r²SCAN gives AuIn (Cmcm) a permittivity at 633 nm (ε1) of -24 and a permittivity at 633 nm (ε2) of 24.
r²SCAN gives Zr12Al3Sb (Pmmm) a states at Fermi level with spin-orbit coupling of 0.96 per eV per atom.